Within HISS, amorphous InGaZnO4 (quenching rate = 3 K/ps) with one O atom replaced by N (at an O site originally bonded to Ga at 1.88 Å, Zn at 2.02 Å, Zn at 2.10 Å, In at 2.29 Å) (remark: a learned potential made the glass; not checked against measurements, and a related check on crystals missed; a single hole may be bound too weakly; one site in one model; includes a lasting rearrangement of the glass) is found to have an effective correlation energy U of -0.48 eV.